First-principles data

At the r²SCAN level, Mg3Cu7Zn2 [R-3m, no. 166] shows a 450 nm reflectance of 64 %, a 550 nm reflectance of 72 %, a 633 nm reflectance of 80 % and a 650 nm reflectance of 81 %.

According to r²SCAN, Ta3S2 [Aem2, no. 39] has an absorptive part of the interband relative permittivity at 3 eV of 15 and an absorptive part of the interband relative permittivity at 5 eV of 11.

At the r²SCAN level, Mg4ZrAg5 [P4/mmm, no. 123] shows a C11 of 99.1 GPa, a C12 of 62.7 GPa, a C13 of 70.4 GPa, a C33 of 89.0 GPa, a C44 of 57.1 GPa and a C66 of 47.8 GPa.

According to r²SCAN, Ti2AuB2 [Cmmm, no. 65] has an absorptive part of the interband relative permittivity at 3 eV of 12 and an absorptive part of the interband relative permittivity at 5 eV of 9.2.

According to r²SCAN, K2Re3Se6 [C2/c, no. 15] has a heat of formation of -0.80 eV/atom.

According to r²SCAN+rVV10, PbCdInBr5 [C2/c, no. 15] has an occupied In 5s band centre relative to the VBM of -1.99 eV, an In 5p electron count per atom (filled states) of 0.8, a Br 4p electron count per atom (filled states) of 5.5 and an occupied Br 4p band centre relative to the VBM of -1.94 eV.

At the r²SCAN level, Sc6InBi [P4/mmm] shows a CIELAB lightness L* of 72, a redness (a*) of 2, a b* of 5 and a CIELAB chroma C* of 5.

According to r²SCAN, Mg3RhCu2In3 [P-62m] has a PDOS(EF) of rhodium 4d orbitals per eV per atom of Rh of 0.45, a PDOS(EF) of copper 3d orbitals per eV per atom of Cu of 0.082, a PDOS(EF) of indium 5s orbitals per eV per atom of In of 0.11 and a PDOS(EF) of indium 5p orbitals per eV per atom of In of 0.42.

At the r²SCAN level, CaYAg10 [Pmmm, no. 47] shows a shortest Ag–Ag bond length of 2.74 angstrom, a shortest Y–Ag distance of 3.16 angstrom and a shortest Ca–Ag distance of 3.21 angstrom.

According to r²SCAN, VNiZn [I4mm] has a PDOS(EF) of vanadium 3d orbitals per eV per atom of V of 1.30, a PDOS(EF) of nickel 3d orbitals per eV per atom of Ni of 0.63 and a PDOS(EF) of zinc 3d orbitals per eV per atom of Zn of 0.020.

According to r²SCAN, Nb5Si2P [I4/mcm] has an ε1 at 633 nm of -0.64 and an imaginary part of the dielectric function at 633 nm of 19.

At the r²SCAN level, Pd6Pt2Ge [P-1, no. 2] shows a mean Bader effective charge QB of Pd of -0.02 e, a mean Bader effective charge QB of Pt of -0.26 e and a mean Bader effective charge QB of Ge of 0.64 e.